Simulation summary

Calculations on ZrO₅S (C2/c) (element: O) with r2SCAN, initial state alone yield a site-averaged O 1s BE (initial-state approximation) of 527.58 eV and a largest initial-state O 1s core-level shift between any two sites of 2.32 eV.
With r2SCAN, initial state alone, we obtain for BiO(HCO₂) (P2₁/m) (element: O) a site-averaged O 1s BE (initial-state approximation) of 527.44 eV and a largest initial-state O 1s core-level shift between any two sites of 0.48 eV.
Calculations on Pt3O6(NO2)(NO3) (P312) (element: O) with r2SCAN, initial state alone yield a site-averaged O 1s BE (initial-state approximation) of 530.61 eV and a largest initial-state O 1s core-level shift between any two sites of 6.37 eV.